First-principles data

## BaSr2PbO5 (P-42m)
MACE-MPA-0 (machine-learned potential) results
formation energy: -2.22 eV atom⁻¹

## BaPtIn3 (100) (P4/nmm), 9.6 Å thick film
HSE12s results
remark: doubtful: it includes the strain energy of another functional's geometry
E_surf: 0.72 J/m²

## tetragonal germania, Mo_Ge, 1 of 16 replaced
r2SCAN+D3(BJ) results
remark: doubtful: it includes the strain energy of another functional's geometry
substitution energy: 0.24 eV

## GaAlSe3 (R3c), Ga_Al[0], 30-atom cell, μ_i = μ_i(pure element)
r2SCAN+D4 results
remark: doubtful: it includes the strain energy of another functional's geometry
formation energy E_f: 1.09 eV

## MgInVO4 (Imma)
PBEsol results
average DOS within approximately ±0.4 eV of the Fermi level: 0.389 states/eV per atom
electron spin polarization in an energy window around E_F: 99.24 %
largest atomic spin magnetic moment: 1.806 μB

## GeAl2O4 (Ama2), Si_Al, 1 of 12 replaced
r2SCAN+rVV10 results
total magnetic moment per cell: 1 μB
largest atomic spin magnetic moment: 0.188 μB

## CaYCu2Ge2 (P-3m1), Vac_Cu[0], 24-atom supercell
HSE06 results
average DOS within approximately ±0.4 eV of the Fermi level: 0.356 states/eV per atom

## MnNi2Al3, (110) film, about 8 Å thick
HSEsol results
vacuum work function: 4.83 eV